DFT results

C8H14S4 (P-1) / r²SCAN+rVV10 / number of electrons in occupied 2p states per C atom 3.2 / number of electrons in occupied 1s states per H atom 0.7 / centroid of the occupied H 1s PDOS (E_VBM = 0) -5.39 eV / number of electrons in occupied 3p states per S atom 4.2 / centroid of the occupied S 3p PDOS (E_VBM = 0) -2.48 eV
Cu3Au4Al2 (C2/m) / DFT (r2SCAN) / ρλ product along the least favorable axis 9.40 ×10⁻¹⁶ Ω m²
SrLaC4 (C2/m) / DFT (r2SCAN) / calculated energy band gap 0.0 eV
C9H11BBrF4FeO2Sb (P-1) / r²SCAN+rVV10 / number of electrons in occupied 2p states per O atom 4.4 / centroid of the occupied O 2p PDOS (E_VBM = 0) -5.56 eV / number of electrons in occupied 4p states per Br atom 5.4 / centroid of the occupied Br 4p PDOS (E_VBM = 0) -1.18 eV / number of electrons in occupied 2p states per F atom 5.6 / centroid of the occupied F 2p PDOS (E_VBM = 0) -3.87 eV
La3AsS5Br2 (Cc) / r²SCAN + SOC / spin-orbit-induced spin splitting in the valence band 7 meV / k-linear spin-splitting coefficient of the valence band 0.10 eV Å / spin splitting of the conduction band 0.00 meV / spin-splitting coefficient αCB 0.08 eV Å
KTl2In3F12 (R-3m) / r²SCAN shifted to the HSE06 gap / lowest photon energy with direct absorption coefficient α_dir ≥ 1 μm⁻¹ 5.29 eV / calculated absorption onset relative to the band gap 0.15 eV / lowest photon energy with direct absorption coefficient α_dir ≥ 10 μm⁻¹ 5.56 eV / direct absorption coefficient at 589 nm 0.00 per μm / limiting efficiency of a 0.5-micrometre-thick solar cell based on the direct absorption spectrum 0.0 %
gamma-Pb3V2O8 / DFT (r2SCAN) / electron effective mass m* 5.20 m_e
La3CoGe (P21/m) / DFT (r2SCAN) / density of states at the Fermi energy 0.88 per eV per atom
Ba3Cu2Sn4 (C2/m) / DFT (r2SCAN) / stiffness coefficient c11 68.2 GPa / stiffness coefficient c12 24.5 GPa / stiffness coefficient c13 26.2 GPa / stiffness coefficient c22 89.7 GPa / stiffness coefficient c23 28.8 GPa / stiffness coefficient c33 74.0 GPa
Ag12ZnSn3 (P4/mmm) / DFT (r2SCAN) / electric field gradient (EFG) Vzz at zinc nuclei 1.25 ×10²¹ V/m² / EFG asymmetry parameter η at the Zn site 0.00 / Zn quadrupolar coupling constant CQ (absolute value) 3.69 MHz / highest zero-field quadrupole resonance frequency of the Zn nuclei 1.11 MHz
Ra2CmSbO6 (Fm-3m) / DFT (r2SCAN) / Cm 6d orbital occupancy per atom 1.4 / centre of the filled Cm 6d band with respect to the valence band maximum -3.65 eV / Cm 5f orbital occupancy per atom 7.2 / centre of the filled Cm 5f band with respect to the valence band maximum -0.98 eV / number of electrons in occupied 5s states per Sb atom 0.7 / centroid of the occupied Sb 5s PDOS (E_VBM = 0) -8.20 eV
Sc4Pt2AgGa (R-3m) / DFT (r2SCAN) / number of electrons in occupied 3d states per Sc atom 1.8 / centre of gravity of the occupied Sc 3d states with respect to the Fermi energy -2.45 eV / number of electrons in occupied 5d states per Pt atom 9.0 / centre of gravity of the occupied Pt 5d states with respect to the Fermi energy -3.75 eV / number of electrons in occupied 4d states per Ag atom 9.7 / centre of gravity of the occupied Ag 4d states with respect to the Fermi energy -5.68 eV